Compound; Case; Theory; Remark; Result
CH3NH dissociation into CH3 and NH on the Ni-terminated (100) surface of δ-Ni2Si (lattice axes b < a < c); -; rev-vdW-DF2; not checked against measurements; ΔE_rxn (species adsorbed separately) 0.31 eV
reaction CoCp(CO)2* → Co(cyclo[CCHCHCHCH])(CO)2* + H* on Si-terminated CoSi2(111) precovered with 1.3 Co(Cp) per nm²; 1.49 nm² cell; rev-vdW-DF2; "this method puts whole depositions too far uphill; an adsorbed state may be short-lived"; ΔE_rxn (species adsorbed separately) -0.09 eV
CH3CHCHC(ads) → CH2CHCHC(ads) + H(ads) on Al3Sc(111) with mixed Al/Sc termination; -; RPBE//rev-vdW-DF2; not checked against measurements; ΔE_rxn (species adsorbed separately) 0.14 eV
amorphous Al2O3 with 7.2 OH per nm²; "reaction AlMe2(OiPr) → AlC5H13O(H)* (in which the surface's O-H bond parts, with what it took from the surface in brackets; AlMe2(OiPr) = isopropoxodimethylaluminium), 1.11 nm² cell"; ωB97M-V//r2SCAN+rVV10; "not checked against measurements; one patch of a glass that a learned potential made; the slab has a lower form"; reaction energy with the products still adsorbed, referenced to the separated reactants -2.56 eV
rearrangement of Ti(NH2)Cl2* into Ti(HCl)(NH)Cl* on the N/Ti termination of TiN(100); -; r2SCAN+rVV10//rev-vdW-DF2; this method puts whole depositions too far uphill; ΔE_rxn (species adsorbed separately) 2.51 eV
the reaction RuH(PF3)4* → Ru(PF3)4* + H* on Al-terminated RuAl(100); -; optB88-vdW//rev-vdW-DF2; this method puts whole depositions too far uphill; ΔE_rxn (species adsorbed separately) -0.64 eV
amorphous SiO2 with 4.1 OH per nm²; "reaction [C4H10O3P]* + Mo(CO)6 → [C4H10O3P]Mo(CO)5* + CO at a full inhibitor layer of butylphosphonic acid (bound by BuPO3H2 + OH* → PC4H10O3* + H2O; 3.4 per nm²), less one molecule per cell,, 1.45 nm² cell"; optB88-vdW//r2SCAN+rVV10; "not checked against measurements; one patch of a glass that a learned potential made; the separated products may be too high; the slab has a lower form"; ΔE_rxn (separated reactants → separated products) -0.18 eV
reaction AlI* → Al* + I* on Al-terminated γ-TiAl(110); -; RPBE//rev-vdW-DF2; this method puts whole depositions too far uphill; ΔE_rxn (species adsorbed separately) 0.85 eV
the reaction cyclo[C(CCH2)CHCH(O)CHCH]* → cyclo[C(CCH)CHCH(O)CHCH]* + H* on Ru(10-11); -; rev-vdW-DF2; not checked against measurements; ΔE_rxn (species adsorbed separately) -0.39 eV
vitreous ZrO2; reaction Zr-O + H2O → Zr-OH + H-O of one molecule with one Zr-O bond, at one 2.05 Å bond picked as typical, with the attacked Zr bonded to 7 O, and the leaving O to 3 Zr at angles of 98° and 140° to the bond; rev-vdW-DF2 on r2SCAN+rVV10 geometries; "the same calculation in r2SCAN+rVV10 missed its lab check on reaction energies; a learned potential made the glass; other bonds change too; the search is unsure in glasses with a metal; the attacked bond doesn't fully break"; reaction energy relative to the gas-phase molecule and the pristine glass (negative = exothermic) 0.30 eV
the reaction Al(iPr-amd)(C2H5)2* → Al(iPr-amd)(C2H5)* + C2H5* on Al-terminated θ-CuAl2(001); iPr-amd: N,N'-diisopropylacetamidinate; rev-vdW-DF2; this method puts whole depositions too far uphill; ΔE_rxn (species adsorbed separately) -0.60 eV
dissociation of adsorbed Ta(CH3)3Cl2 into adsorbed Ta(CH3)2Cl2 and CH3 on the Si-terminated TaSi2(10-12) surface; -; optB88-vdW//rev-vdW-DF2; "this method puts whole depositions too far uphill; the surface itself rearranges"; ΔE_rxn (species adsorbed separately) -0.85 eV
the reaction MoH(Cp)* → MoH* + (Cp)* on Mo/N-terminated β-Mo2N(001); -; RPBE//rev-vdW-DF2; this method puts whole depositions too far uphill; ΔE_rxn (species adsorbed separately) 1.45 eV
Si2H6(ads) → 2 SiH3(ads) on NiSi2(111) with Si termination; -; rev-vdW-DF2; not checked against measurements; ΔE_rxn (species adsorbed separately) -1.05 eV
the reaction MoO2F* → MoOF* + O* on Mo(110); -; optB88-vdW//rev-vdW-DF2; this method puts whole depositions too far uphill; ΔE_rxn (species adsorbed separately) -0.46 eV
surface reaction SiF2(CH3)2_ads → SiF2CH3_ads + CH3_ads over W(110); -; rev-vdW-DF2; not checked against measurements; ΔE_rxn (species adsorbed separately) -1.09 eV
C6* (chain) → 2 CCC* on Ir(211); chain-C6: a chain of bare carbon atoms; rev-vdW-DF2; not checked against measurements; ΔE_rxn (species adsorbed separately) -0.25 eV
Si22C22O33H66 supercell representing low-k OSG (SiCOH) with one terminal methyl per Si; reaction Si-CH3 + H2O → Si-OH + CH4 of one molecule with one Si-CH3 bond, at one 1.85 Å bond picked for a low transition state, with the attacked Si bonded to 2 O and 2 C, and the leaving C to 3 H and 1 Si at angles of 111°, 111° and 113° to the bond; rev-vdW-DF2 on r2SCAN+rVV10 geometries; "the same calculation in r2SCAN+rVV10 missed its lab check on reaction energies; the glass is a bond-switching model"; E(reacted glass) + E(gas-phase by-product) − E(pristine glass) − E(gas-phase reactant) -1.08 eV
the reaction NH2NH* → NHNH* + H* on Rh(211); -; optB88-vdW//rev-vdW-DF2; not checked against measurements; ΔE_rxn (species adsorbed separately) -0.20 eV
NH2/NH-terminated amorphous Si3N4 (4.3 NH2/nm², 4.3 NH/nm²); "reaction Ru(tmm)(CO)3 → RuC7H6O3(NH2)* (in which the surface's Si-N bond parts, with what it took from the surface in brackets; Ru(tmm)(CO)3 = tricarbonyl(trimethylenemethane)ruthenium), 1.16 nm² cell"; rev-vdW-DF2//r2SCAN+rVV10; "not checked against measurements; its edge-sharing tetrahedra may be unusually reactive; one patch of a glass that a learned potential made; the slab has a lower form"; reaction energy with the products still adsorbed, referenced to the separated reactants -0.43 eV
2×1-reconstructed Si(100) with both atoms of each dimer terminated by one H apiece; reaction RuCpEt(CO)2 → Ru(C5H5)Et(CO)* + CO (RuCpEt(CO)2 = dicarbonyl(cyclopentadienyl)(ethyl)ruthenium), 1.18 nm² cell; optB88-vdW//r2SCAN+rVV10; not checked against measurements; "reaction energy with the products still adsorbed, referenced to the separated reactants 0.10 eV; ΔE_rxn (separated reactants → separated products) 0.31 eV; byproduct desorption energy, E_des 0.21 eV"
amorphous Si2N2O; reaction Si-O + H2O → Si-OH + H-O of one molecule with one Si-O bond, at one 1.63 Å bond picked for a low transition state, with the attacked Si bonded to 3 O and 1 N, and the leaving O to 2 Si at an angle of 122° to the bond; PBE0-D3(BJ) on r2SCAN+rVV10 geometries; "the same calculation in r2SCAN+rVV10 missed its lab check on reaction energies; a learned potential made the glass; the attacked bond doesn't fully break"; reaction energy relative to the gas-phase molecule and the pristine glass (negative = exothermic) -0.53 eV
(111)-oriented bixbyite In2O3 with a clean surface; ligand transfer O* + BBr3 → O-BBr2* + Br*, which hands Br to a top In atom (originally bonded to 5 O), 1.78 nm² cell; RPBE//r2SCAN+rVV10; "not checked against measurements; the ligand ends on another atom"; "ΔE from the separated reactants to the product -0.73 eV; ΔE (separated reactants → product, best site) -1.96 eV"
Cu2O(100) with 5.6 bridging OH per 100 Å² (model for the native oxide on copper); reaction O-H* + Ru(EtCp)2 → O-Ru(EtCp)* + EtCpH (Ru(EtCp)2 = bis(ethylcyclopentadienyl)ruthenium), 1.43 nm² cell; optB88-vdW//r2SCAN+rVV10; not checked against measurements; "reaction energy with the products still adsorbed, referenced to the separated reactants 0.25 eV; ΔE_rxn (separated reactants → separated products) 1.30 eV; annealed-surface reaction energy, separated reactants to separated products 1.10 eV; byproduct desorption energy, E_des 1.05 eV"
otherwise H-terminated GaN(0001) with one Mg atom substituted at the nearest equivalent top-layer site not bonded to the reaction site; reaction NH2* + H* → NH3(g) (recombinative desorption) at two neighbouring top atoms (Ga-NH2 and Ga-H), H on three top atoms in four, 1.05 nm² cell; HSE06-D3(BJ)//r2SCAN+rVV10; "not checked against measurements; its electronic state is in doubt; the surface rearranged as it relaxed"; "energy of reaction to the separated products -0.23 eV; reaction energy to the adsorbed products, before desorption -1.70 eV"
wz-CoO(0001) with 5.7 bridging OH nm⁻², as a model of the native oxide on cobalt; "reaction Mo(NMe2)4 → Mo(NMe2)3* + NMe2* (with further changes of bonds; Mo(NMe2)4 = tetrakis(dimethylamido)molybdenum), 1.40 nm² cell"; r2SCAN+rVV10; "not checked against measurements; other bonds change too"; reaction energy with the products still adsorbed, referenced to the separated reactants -2.25 eV
the reaction SiBr2I* → SiBr2* + I* on Si-terminated tetragonal WSi2(112); -; optB88-vdW//rev-vdW-DF2; not checked against measurements; ΔE_rxn (species adsorbed separately) -0.44 eV
NH2 + O → NH + OH reaction with all species adsorbed on Pt(111); -; optB88-vdW//rev-vdW-DF2; not checked against measurements; ΔE_rxn (species adsorbed separately) -0.05 eV
amorphous HfO2 with 6.7 OH per nm²; "reaction O-H* + HfCp2Me2 → O-Hf(C5H5)Me2* + CpH (HfCp2Me2 = bis(cyclopentadienyl)dimethylhafnium) at a full inhibitor layer of (dimethylamino)trimethylsilane (bound by SiMe3(NMe2) + H* → SiC3H9* + C2H7N; 2.5 per nm²), 1.19 nm² cell"; r2SCAN+rVV10; "not checked against measurements; one patch of a glass that a learned potential made"; "reaction energy with the products still adsorbed, referenced to the separated reactants 0.94 eV; ΔE_rxn (separated reactants → separated products) 1.24 eV"
clean strained-Si (001) surface (2×1, +1.5% in-plane strain); reaction P (adatom) + Si (top layer) → P (top layer) + Si (adatom) (an adatom's exchange into the top layer), 2.44 nm² cell; r2SCAN+rVV10; "not checked against measurements; a bare dimer is flat rather than buckled in some state; on this stretched face a flat dimer may be lower"; "reaction energy, E(products) − E(reactants) 0.72 eV; reaction energy to the product at the most stable site found 0.20 eV"
reaction Mo(CH3C(CH2)(CH3)N)* → Mo* + CH3C(CH2)(CH3)N* on Si-terminated hexagonal MoSi2(10-11); -; rev-vdW-DF2; this method puts whole depositions too far uphill; ΔE_rxn (species adsorbed separately) 0.74 eV
CH3N(CH3)CHO + O → CH3N(CH3)CO + OH reaction with all species adsorbed on Cu(111); -; RPBE//rev-vdW-DF2; not checked against measurements; ΔE_rxn (species adsorbed separately) -0.05 eV